DFT results

MS-PBEl predicts that Ge3Sc2Se3Te3 in R3m has a near-Fermi-level density of states (DOS, window half-width ≈ 0.4 eV) of 0.198 states/eV per atom.

HSE06 predicts that PuTl3 in Pm-3m (biaxially strained by +4.5% in the (111) plane) has a near-Fermi-level density of states (DOS, window half-width ≈ 0.4 eV) of 0.638 states/eV per atom, a max. atomic spin moment ms of 5.569 μ_B, an E(ε) − E(0) of -81.93 meV atom⁻¹ and an average in-plane stress (σxx + σyy)/2 (tensile > 0) of 2.257 GPa.

r2SCAN+SOC predicts that VNiAs in Pnma (+3% uniaxial deformation along [100]) has a near-Fermi-level density of states (DOS, window half-width ≈ 0.4 eV) of 0.599 states/eV per atom.

PBEsol gives Sc4IrCu3 in I4/mmm (I4/mmm ordered phase, 50% dissimilar pairs) a near-Fermi-level density of states (DOS, window half-width ≈ 0.4 eV) of 0.724 states/eV per atom and an energy difference ΔE with respect to the P4/mmm ordered configuration of -18.15 meV atom⁻¹.

PBEsol predicts that In6AlSb3As4 in R3m (remark: doubtful) has a near-Fermi-level density of states (DOS, window half-width ≈ 0.4 eV) of 0.496 states/eV per atom.

HSE06 gives HfW2 in P6_3/mmc a near-Fermi-level density of states (DOS, window half-width ≈ 0.4 eV) of 0.355 states/eV per atom, an isotropic shear modulus μ (Hill approximation) of 104.0 GPa, an isotropic Young's modulus in the Voigt–Reuss–Hill (VRH) scheme of 272.0 GPa, an elastic modulus C11 of 396.0 GPa, an elastic modulus C12 of 159.0 GPa and an elastic modulus C13 of 158.6 GPa.

r2SCAN+rVV10 gives ZrMoSi in Pnma a near-Fermi-level density of states (DOS, window half-width ≈ 0.4 eV) of 0.433 states/eV per atom.

WC gives Hf2ZrVO8 in P-42m a near-Fermi-level density of states (DOS, window half-width ≈ 0.4 eV) of 0.216 states/eV per atom, a degree of spin polarisation around EF of 99.91 % and a max. atomic spin moment ms of 0.944 μ_B.

LDA gives U2CoS5 in C2/c a near-Fermi-level density of states (DOS, window half-width ≈ 0.4 eV) of 1.550 states/eV per atom, a degree of spin polarisation around EF of 53.99 % and a max. atomic spin moment ms of 1.576 μ_B.

PBEsol gives Nb4CoPtAl6 in P-3m1 ((0001) plane strained biaxially by -2.4%, remaining dimensions unchanged) a near-Fermi-level density of states (DOS, window half-width ≈ 0.4 eV) of 0.550 states/eV per atom, an E(ε) − E(0) of 23.73 meV atom⁻¹ and an average in-plane stress (σxx + σyy)/2 (tensile > 0) of -10.88 GPa.

r²SCAN gives TaPt6Pb in Cmmm (P4/mmm-type ordering) a near-Fermi-level density of states (DOS, window half-width ≈ 0.4 eV) of 0.510 states/eV per atom.

GFN1-xTB (tight binding) predicts that NbW3S4Se4 in Imm2 (+3% uniaxial strain along [001], other dimensions held) has a near-Fermi-level density of states (DOS, window half-width ≈ 0.4 eV) of 0.385 states/eV per atom, an E(ε) − E(0) of 7.876 meV atom⁻¹ and an axial stress under uniaxial loading (tensile positive) of 4.506 GPa.

r²SCAN gives Ca2IrO4 in Cmce (pressure: 8 GPa) a near-Fermi-level density of states (DOS, window half-width ≈ 0.4 eV) of 0.464 states/eV per atom.

PBEsol predicts that Ru2VO6 in P4_2/mnm has a near-Fermi-level density of states (DOS, window half-width ≈ 0.4 eV) of 0.555 states/eV per atom.

rev-vdW-DF2 predicts that In2B4PSb5 in P3m1 (biaxially strained by -0.75% in the (0001) plane) has a near-Fermi-level density of states (DOS, window half-width ≈ 0.4 eV) of 0.342 states/eV per atom and an average in-plane stress (σxx + σyy)/2 (tensile > 0) of -0.907 GPa.

rMS-RPBEl predicts that FeCu2Al4 in R-3m (R-3m ordered phase, 100% dissimilar pairs) (remark: doubtful: the average over energy may be far from the value at the Fermi level itself, and can even change the other way) has a near-Fermi-level density of states (DOS, window half-width ≈ 0.4 eV) of 0.353 states/eV per atom.

r²SCAN predicts that Cr3Mg4Al4 in Cm (on the lattice of Cr3Al4In4) has a near-Fermi-level density of states (DOS, window half-width ≈ 0.4 eV) of 0.431 states/eV per atom, a degree of spin polarisation around EF of -26.20 % and a max. atomic spin moment ms of 3.844 μ_B.

TM predicts that Cu3AsSe4 in Amm2 has a near-Fermi-level density of states (DOS, window half-width ≈ 0.4 eV) of 0.550 states/eV per atom.

vdW-DF-C09 gives Mo4Rh8Co3Ni in Cm (biaxially strained by +2% in the (010) plane) a near-Fermi-level density of states (DOS, window half-width ≈ 0.4 eV) of 0.875 states/eV per atom.

optB88-vdW gives InMn4NiSe8 in F-43m a near-Fermi-level density of states (DOS, window half-width ≈ 0.4 eV) of 0.752 states/eV per atom, a degree of spin polarisation around EF of -8.44 % and a max. atomic spin moment ms of 3.307 μ_B.

PBEsol gives Ru2CuAl6 in C2/c (-1.5% uniaxial deformation along [010]) a near-Fermi-level density of states (DOS, window half-width ≈ 0.4 eV) of 0.470 states/eV per atom, an E(ε) − E(0) of 0.948 meV atom⁻¹ and an axial stress under uniaxial loading (tensile positive) of -1.040 GPa.

HISS predicts that Fe3Rh4Si in I4/mmm has a near-Fermi-level density of states (DOS, window half-width ≈ 0.4 eV) of 0.197 states/eV per atom and a max. atomic spin moment ms of 3.827 μ_B.

r²SCAN predicts that SnAl2GeP4 in Fmm2 has a near-Fermi-level density of states (DOS, window half-width ≈ 0.4 eV) of 0.163 states/eV per atom.

GFN1-xTB (tight binding) gives Nb2MoWS6Se2 in P1 a near-Fermi-level density of states (DOS, window half-width ≈ 0.4 eV) of 0.603 states/eV per atom.

PBEsol+SOC gives CoPt7 in Fm-3m (↑↓↑↓ spin stacking of (001) planes) a near-Fermi-level density of states (DOS, window half-width ≈ 0.4 eV) of 1.393 states/eV per atom, a max. atomic spin moment ms of 1.989 μ_B and a magnitude of the largest atomic orbital magnetic moment of 0.056 μ_B.

optB88-vdW gives TiAlO3 in Pnma (biaxially strained by +4.5% in the (001) plane) a near-Fermi-level density of states (DOS, window half-width ≈ 0.4 eV) of 0.411 states/eV per atom, a degree of spin polarisation around EF of 98.05 % and a max. atomic spin moment ms of 0.931 μ_B.

AM05 predicts that TiW in P4/mmm has a near-Fermi-level density of states (DOS, window half-width ≈ 0.4 eV) of 1.514 states/eV per atom.

PBEsol gives FeZn13 in C2/m a near-Fermi-level density of states (DOS, window half-width ≈ 0.4 eV) of 0.284 states/eV per atom.

WC gives Ag2CuNTe4 in P-421m a near-Fermi-level density of states (DOS, window half-width ≈ 0.4 eV) of 0.527 states/eV per atom.

r2SCAN+rVV10 predicts that W3ZrS6Te2 in Imm2 (+2% uniaxial strain along [001], other dimensions held) has a near-Fermi-level density of states (DOS, window half-width ≈ 0.4 eV) of 0.366 states/eV per atom.

rev-vdW-DF2 predicts that CrMo2O8 in P-3m1 (constrained to the WMo2O8 lattice) has a near-Fermi-level density of states (DOS, window half-width ≈ 0.4 eV) of 0.301 states/eV per atom, a degree of spin polarisation around EF of 99.82 % and a max. atomic spin moment ms of 1.833 μ_B.

BEEF-vdW gives CaMg5ZnCu in C2/c a near-Fermi-level density of states (DOS, window half-width ≈ 0.4 eV) of 0.464 states/eV per atom.